1. Pb4Ti2ZrSnO12 in Fmm2, orthorhombic: HISS+SOC (remark: doubtful: it includes the strain energy of another functional's geometry) energy of mixing from Pb2TiSnO6 and Pb2TiZrO6 in the Pmm2 structure -5.216 meV/atom
2. PdAu5Cu8 in Cmmm, orthorhombic: EAM (force field) bulk modulus 142 GPa
3. L12 PdCu3 in Pm-3m, cubic, Nb atom occupying a Pd lattice site (Nb_{Pd}), on 1 of 8 sublattice sites: r²SCAN lattice constant a 3.684 Å, mean distance from the doped site to its 12 nearest neighbours 2.619 Å, change in volume per atom 0.988 %
4. IrSn2 in Fm-3m, cubic, Ti atom occupying a Sn lattice site (Ti_{Sn}), on 1 of 16 sublattice sites: r²SCAN density of states within about 0.4 eV of the Fermi level 0.411 states/eV per atom
5. ScAl2N3 in P3m1, trigonal, neutral Sc-on-Al antisite defect (Sc_{Al}) (site 3 of 4), 48 atoms/cell: r²SCAN theoretical widest gap near the Fermi level 3.360 eV, theoretical gap between filled and empty levels 3.360 eV
6. CrSnO2 in P63/mmc, hexagonal, Sb atom occupying a Sn lattice site (Sb_{Sn}), on 1 of 8 sublattice sites: DFT-LDA (remark: doubtful: it includes the strain energy of another functional's geometry) substitution energy 0.51 eV
7. USb2 in P4/nmm, tetragonal, Sn atom occupying a Sb lattice site (Sn_{Sb}) (8-fold site), on 1 of 16 sublattice sites: GGA-PBEsol substitution energy 0.17 eV
8. PtAgF6 in P-31c, trigonal: PET-MAD-S 1.6 (machine-learned potential) formation energy -1.46 eV per atom
9. Ga5AlP2Sb4 in P3m1, trigonal, Cd atom occupying an Al lattice site (Cd_{Al}), on 1 of 4 sublattice sites: SCAN+rVV10 (remark: doubtful) net spin moment of the cell 0.922 μB
10. Ru3PtAl4 in Pmmm, orthorhombic, Ga atom occupying an Al lattice site (Ga_{Al}) (next to 6 Al, 2 Pt and 6 Ru), on 1 of 16 sublattice sites: GGA-PBEsol density of states within about 0.4 eV of the Fermi level 0.532 states/eV per atom
11. LaCoSb2 (101) in P4/nmm, tetragonal, slab thickness = 4.0 Å: HSE (remark: doubtful) work function 4.25 eV
12. BaMg, (101)-oriented film, roughly 12 angstroms thick: HSEsol+SOC theoretical band gap 0.00 eV
13. LaFe3Ge2 in P63/mmc, hexagonal, In atom occupying a Ge lattice site (In_{Ge}), on 1 of 12 sublattice sites: GGA-PBEsol density of states within about 0.4 eV of the Fermi level 0.855 states/eV per atom, spin polarisation near the Fermi level -24.62 %, net spin moment of the cell 28.58 μB, largest spin moment on one atom 2.482 μB
14. Ba4Sr2Ca3 in C2/m, monoclinic: GGA-PBEsol volume 50.5 Å³ per atom
15. Hf2CuIn in I4/mmm, tetragonal: r²SCAN volume 18.9 Å³ per atom
16. Sc4AsSb3 in Cmmm, orthorhombic, neutral H interstitial (H_{i}), 32 atoms/cell: r²SCAN largest shift of a host atom 0.204 Å
17. La2BiTe (001) in I41/amd, tetragonal, slab thickness = 9.7 Å: HSE (remark: doubtful) density of states within about 0.2 eV of the Fermi level 0.341 states/eV per atom
18. MgPtAl5 in P4/mmm, tetragonal, neutral vacant Al site (Va_{Al}) (12-fold site), 28 atoms/cell: OFR2 density of states within about 0.4 eV of the Fermi level 0.361 states/eV per atom
19. MnFe3CoPd2Ni in C2/m, monoclinic: r²SCAN (remark: doubtful: it includes the strain energy of another functional's geometry) energy of mixing from Fe4CoPd2Ni and Mn4CoPd2Ni in the I4/mmm structure 54.21 meV/atom
20. ZrAu3 (100) in Pmmn, orthorhombic, slab thickness = 7.2 Å: r2SCAN+SOC work function 4.58 eV
21. BaCa2Au2 in Cmc21, orthorhombic, neutral Ca-on-Ba antisite defect (Ca_{Ba}), 30 atoms/cell: WC density of states within about 0.4 eV of the Fermi level 0.634 states/eV per atom
22. Ba2BiSbO6 in C2/m, (010) surface, 12.0 Å film: DFT-LDA electron affinity 3.46 eV
23. PbCdOCl2 (010) in P21/c, monoclinic, slab thickness = 18.1 Å: r²SCAN surface energy 0.22 J/m²
24. Zr4NiBi2 in I4/mcm, tetragonal: HSE theoretical band gap 0.00 eV